DFT results

r2SCAN+rVV10 run on Sr2AlTe4 in P21/m finished: Drude plasma frequency = 3.23 eV, RMS Fermi velocity = 14.6 ×10⁵ m/s, λ × ρ0 = 68.3 ×10⁻¹⁶ Ω m², lowest plasma frequency ωp = 0.06 eV, largest principal plasma frequency = 5.59 eV, ρ × λ (best axis) = 22.8 ×10⁻¹⁶ Ω m²
r2SCAN run on Y6Mg5Ag in Cmmm finished: absorption cross section per unit volume of a small sphere in water from 400 to 700 nm = 21 μm²/μm³, absorption cross section per unit volume of a small sphere in water from 700 to 1350 nm = 7.3 μm²/μm³
r2SCAN run on MgZrO3 in R3c finished: shear modulus = 89.0 GPa, elastic modulus = 226 GPa, Poisson's ratio = 0.27, crystallographic density Dx = 4.73 g/cm³, K = 160 GPa, universal anisotropy factor AU = 0.06
r2SCAN run on marcasite-type OsTe2 finished: valence-band separation Ev1 − Ev2 = 0.44 eV
r2SCAN+U run on NiPdUO6 in P42nm finished: electron DOS mass mde = 5.1 m₀, effective DOS Nc (T = 300 K) = 2.9e+20 cm⁻³, energy separation to the next conduction band of the same spin = 0.00 eV, effective hole mass = 15 m₀, hole DOS effective mass = 17 m₀, effective density of states in the valence band at room temperature = 1.7e+21 cm⁻³
r2SCAN run on PbCdGeO5 in C2/c finished: formation enthalpy = -1.37 eV atom⁻¹
r2SCAN+rVV10 run on Ag2Te2S in C2/m finished: g(EF) = 0.38 per eV per atom
r2SCAN+rVV10 run on Rb2LiAlBi2 in Ibam finished: avg. Bader vol. (Rb) = 31.9 Å^3, avg. Bader vol. (Li) = 4.4 Å^3, avg. Bader vol. (Al) = 13.8 Å^3, avg. Bader vol. (Bi) = 59.6 Å^3
r2SCAN+rVV10 shifted to the HSE06 gap run on RbLi2TeI in I4mm finished: direct-transition absorption onset at α = 1 × 10⁴ cm⁻¹ = 3.69 eV, theoretical optical absorption onset relative to Eg = 0.20 eV, direct-transition absorption onset at α = 10 × 10⁴ cm⁻¹ = 4.54 eV, coefficient of direct absorption for 589 nm light = 0.00 per μm, ideal PCE at 0.5 μm absorber thickness (direct transitions only) = 0.6 %
r2SCAN run on CaLa2MgNi in P4/mmm finished: volume = 31.4 Å3/atom
r2SCAN run on Co2Al3 in I4/mmm finished: shear modulus = 101 GPa, elastic modulus = 250 GPa, Poisson's ratio = 0.24, crystallographic density Dx = 5.42 g/cm³, K = 161 GPa, universal anisotropy factor AU = 0.50
r2SCAN run on La2RhGe6 in P-3m1 finished: absorption cross section per unit volume of a small sphere in water from 400 to 700 nm = 11 μm²/μm³, absorption cross section per unit volume of a small sphere in water from 700 to 1350 nm = 3.5 μm²/μm³
r2SCAN run on ordered Sr0.5Ca0.5 in P4/mmm finished: formation enthalpy = 0.02 eV atom⁻¹
r2SCAN run on NbNiPt6 in Fmmm finished: magnitude of ms(Ni) with SOC = 0.66 μB
r2SCAN run on Hf2ZrZn3 in P4/mmm finished: closest Hf–Zn contact distance = 2.83 Å, closest Zr–Zn contact distance = 2.88 Å
r2SCAN+U run on Cs4FeO4 in P21/c finished: electron DOS mass mde = 14 m₀, effective DOS Nc (T = 300 K) = 1.3e+21 cm⁻³, energy separation to the next conduction band of the same spin = 0.00 eV, hole DOS effective mass = 16 m₀, effective density of states in the valence band at room temperature = 1.7e+21 cm⁻³, splitting between the top valence band and the next same-spin band = 0.00 eV
r2SCAN run on YMg3Pt2 in C2/m finished: n(Y 4d) per atom summed over filled states = 2.2, occupied Y 4d band center relative to the Fermi level = -2.73 eV, n(Pt 5d) per atom summed over filled states = 9.3, occupied Pt 5d band center relative to the Fermi level = -3.46 eV
r2SCAN run on Pd6ZnSb in P4/mmm finished: average Bader charge of Pd = -0.21 e, average Bader charge of Zn = 0.56 e, average Bader charge of Sb = 0.71 e
r2SCAN run on Ca4RhAg2 in R-3m finished: average Bader charge of Ca = 1.28 e, average Bader charge of Rh = -1.78 e, average Bader charge of Ag = -1.67 e
r2SCAN run on CaLa12Ni6 in Im-3 finished: electric field gradient asymmetry η at the nickel nucleus = 0.36, abs(CQ) for Ni = 26.5 MHz, highest nuclear quadrupole resonance frequency of nickel = 13.5 MHz
r2SCAN run on YTi4Ir5 in P4/mmm finished: g(EF) = 0.81 per eV per atom
r2SCAN+rVV10 run on Ba2RhAg in R3m finished: Drude plasma frequency = 1.81 eV, RMS Fermi velocity = 4.33 ×10⁵ m/s, λ × ρ0 = 68.8 ×10⁻¹⁶ Ω m², lowest plasma frequency ωp = 1.56 eV, largest principal plasma frequency = 2.22 eV, ρ × λ (best axis) = 48.5 ×10⁻¹⁶ Ω m²
r2SCAN run on Nb2C in Pbcn finished: n(Nb 4d) per atom summed over filled states = 4.0, occupied Nb 4d band center relative to the Fermi level = -2.44 eV, n(C 2p) per atom summed over filled states = 3.2, occupied C 2p band center relative to the Fermi level = -3.97 eV
r2SCAN+SOC run on Rb2NaRh3F12 in R-3m finished: hole-band spin splitting = 0.00 meV, VB spin-splitting coefficient α = 0.00 eV Å, spin-splitting energy ΔE (CB) = 0.00 meV, spin-splitting coefficient αCB = 0.00 eV Å
r2SCAN+rVV10 shifted to the HSE06 gap run on ZrSeS in P63mc finished: long-wavelength refractive index = 3.02, high-frequency relative permittivity = 9.13, refractive index n (λ = 589 nm) = 4.11, long-wavelength Δn = 0.554, birefringence value (Δn) at λ = 589 nm = 1.526, direct-transition absorption onset at α = 1 × 10⁴ cm⁻¹ = 2.02 eV
r2SCAN run on Zr3GaAl3 in C2/m finished: n(Al 3p) per atom summed over filled states = 2.3, occupied Al 3p band center relative to the Fermi level = -2.50 eV
r2SCAN run on HfZr2PdCu2Al3 in Amm2 finished: N(EF) including spin-orbit coupling = 0.41 per eV per atom
r2SCAN run on CaLa2YS4 in P2/m finished: L* = 57, CIELAB a* = 8, colour coordinate b* = 21, C*ab = 23
r2SCAN run on ScMg2Pd9 in P4/mmm finished: L* = 81, CIELAB a* = -4, colour coordinate b* = -4, C*ab = 6
r2SCAN run on ScMgGa2 in P4/mmm finished: absorption cross section per unit volume of a small sphere in water from 400 to 700 nm = 12 μm²/μm³, absorption cross section per unit volume of a small sphere in water from 700 to 1350 nm = 5.0 μm²/μm³
r2SCAN run on SrMg2ZnSi in I4mm finished: closest Zn–Si contact distance = 2.46 Å, closest Mg–Si contact distance = 2.76 Å, closest Sr–Si contact distance = 3.34 Å
r2SCAN run on BaAgAu2 in R-3m finished: g(EF) = 0.22 per eV per atom